Simulation summary

| compound | symmetry | system | theory | result |
|---|---|---|---|---|
| orthorhombic Ca<sub>2</sub>CuO<sub>3</sub> (calcium copper oxide) | Immm | tellurium dopant on a calcium site, 1 of 10 replaced | r²SCAN | lattice constant a 3.262 Å; lattice constant b 3.710 Å; lattice constant c 12.65 Å; mean distance from the doped site to its 7 nearest neighbours 2.410 Å; change in volume per atom 2.929 % |
| hexagonal Sc<sub>3</sub>AlN<sub>2</sub> (scandium aluminum nitride) | P6<sub>3</sub>/mmc | phosphorus dopant on a nitrogen site, 1 of 16 replaced | r²SCAN | lattice constant a 3.230 Å; lattice constant c 19.78 Å; mean distance from the doped site to its 6 nearest neighbours 2.407 Å; change in volume per atom 2.490 % |
| K2AgSb | Cmcm | - | HSE | lattice constant a 10.55 Å; lattice constant b 8.370 Å; lattice constant c 6.322 Å; density 3.663 g/cm³; mean distance to the nearest neighbour 3.152 Å; mean distance from Ag to its 2 nearest neighbours 2.707 Å |
| orthorhombic intermetallic Co<sub>5</sub>Ni<sub>6</sub>Cu | Cmmm | gallium dopant on a cobalt site (site 2 of 3), 1 of 15 replaced | r²SCAN | lattice constant a 3.510 Å; lattice constant b 10.36 Å; lattice constant c 7.097 Å; mean distance from the doped site to its 12 nearest neighbours 2.502 Å; change in volume per atom 0.641 % |
| monoclinic Hf<sub>2</sub>PdSi<sub>2</sub> (hafnium palladium silicide) | C2/m | arsenic dopant on a silicon site (next to 5 Hf, 3 Pd and 1 Si), 1 of 12 replaced | r²SCAN | lattice constant a 10.22 Å; lattice constant b 3.910 Å; lattice constant c 9.449 Å; mean distance from the doped site to its 9 nearest neighbours 2.675 Å; change in volume per atom 0.513 % |
| trigonal intermetallic Mn<sub>2</sub>Co<sub>3</sub>Ga | P-3m1 | - | GGA-PBEsol | lattice constant a 3.976 Å; lattice constant c 9.761 Å |
| TaMoS<sub>2</sub>Te<sub>2</sub> | - | tungsten dopant on a tantalum site in a sheet, 1 of 6 replaced | r²SCAN | lattice constant a 3.451 Å; lattice constant b 5.980 Å; height between the outermost atoms 3.357 Å; mean distance from the doped site to its 3 nearest neighbours 2.408 Å; change in area per atom -0.788 % |
| HfSe<sub>3</sub> (hafnium selenide) | - | sulfur dopant on a selenium site (3-fold site) in a sheet, 1 of 48 replaced | r²SCAN | lattice constant a 3.741 Å; lattice constant b 5.449 Å; height between the outermost atoms 6.269 Å; mean distance from the doped site to its nearest neighbour 2.228 Å; change in area per atom -0.201 % |
| Ba3Ta2O7 | I4/mmm | - | r²SCAN | lattice constant a 4.082 Å; lattice constant c 21.66 Å |
| monoclinic CaV<sub>2</sub>O<sub>5</sub> (calcium vanadium oxide) | P2<sub>1</sub>/m | hafnium dopant on a calcium site, 1 of 4 replaced | r²SCAN | lattice constant a 4.841 Å; lattice constant b 3.541 Å; lattice constant c 11.33 Å; mean distance from the doped site to its 8 nearest neighbours 2.242 Å; change in volume per atom -2.499 % |
| rhombohedral KScSe<sub>2</sub> (potassium scandium selenide) | R3m | - | HSE | lattice constant a 3.978 Å; lattice constant c 23.05 Å; density 3.818 g/cm³; mean distance to the nearest neighbour 2.867 Å; shortest distance between two atoms 2.735 Å |
| monoclinic WMo<sub>3</sub>S<sub>7</sub>Te | Pm | - | r²SCAN+D3(BJ) | lattice constant a 5.545 Å; lattice constant b 3.215 Å; lattice constant c 12.73 Å |